| Compound | Space group | Case | Functional | Result |
|---|---|---|---|---|
| TlI | - | sheet, +6% biaxial strain in its plane | rev-vdW-DF2 | min. optical phonon freq. at Γ (imag. as negative) 19.46 1/cm |
| Al3Sc2B3N8 | Pm, no. 6 | - | DFT-PBEsol | CBM effective mass 1.16 m0 |
| GeSi3O8 | P2/m, no. 10 | - | GLLB-SC | CBM effective mass 0.50 m0 |
| HfS2 (hafnium disulfide) | Pa-3, no. 205 | - | PET-MAD-S 1.6 (machine-learned potential) | relative energy vs. the P42/nmc polymorph -29.90 meV atom⁻¹ |